{"formula": "ordered inverse spinel Zn2SnO4", "sg": "P4_122", "case": "Sn-site Mg (Mg_Sn)", "xc": "r2SCAN", "Bader charge of the Mg atom (defect charge 0) [e]": 1.75, "Bader charge of the Mg atom (defect charge -1) [e]": 1.75, "Bader charge of the Mg atom (defect charge -2) [e]": 1.75}
{"formula": "pristine MgO(100) surface", "case": "top Mg atom (originally bonded to 5 O) carrying 2 Cl and 1 CH3CN (the surface has 2 H on its O atoms), 1.41 nm² cell", "xc": "r²SCAN+rVV10", "remark": "a state may be metastable", "Bader charge of the Mg atom [e]": 1.74, "total Bader charge of the ligands [e]": -1.76, "outward displacement of the Mg atom [Å]": 1.23, "length of the Mg atom's shortest bond to the surface [Å]": 2.01, "number of the Mg atom's remaining bonds to the surface": 2}
{"formula": "Ge4Se3S", "sg": "P-1", "case": "Ge-site Mg (Mg_Ge), an ordered alloy, on the 2i site with 1 S + 2 Se neighbours at a mean 2.53 Å", "xc": "r²SCAN+rVV10", "Bader charge of the Mg atom (defect charge 0) [e]": 1.66}